* gaseous Y(OH)(OEt)2, name: diethoxo(hydroxo)yttrium: ωB97X-D3(BJ) distance from the Y centre to the nearest ligand O atom 2.034 Å, largest Y–O separation between centre and ligand 2.040 Å, minimum O-Y-O angle 119 °, largest ∠O–Y–O 120 °